According to r2SCAN+rVV10, tetragonal YSi2(001) deposited on chalcopyrite AgGaTe2(103) has a shortest nearest-neighbor distance across the interface of 2.42 Å and an interface dipole of -0.54 eV.
At the r2SCAN meta-GGA level, the Y3Cr/amorphous HfO2 interface (remark: a learned potential made the glass; this method failed a lab check: effective work function on HfO₂) shows an effective metal work function of 3.295 eV.
At the r2SCAN with HSE06 band edges level, ScRh deposited on α-Ga2O3(0001) (remark: this method failed its lab check) shows an electron injection barrier of 0.28 eV and a hole injection barrier of 4.34 eV.
At the r2SCAN+rVV10 level, a CuPd(110) coating on BeO(11−20) shows an interfacial spacing d of 2.21 Å.